DFT results

crystal	case	theory	Si–N(leaving group) distance [Å]	unsigned wavenumber of the imaginary mode [cm-1]
the second transition state in the aqueous cleavage of the Si-N bond of Si(CH3)(NH2)2-NHSiH3 (a cluster model of SiCN) by two HF	3 further explicit waters, etchant at 1 mol/L, its parts already together, associative path; at this point: 2 H transfers	B3LYP-D4/C-PCM	1.738	184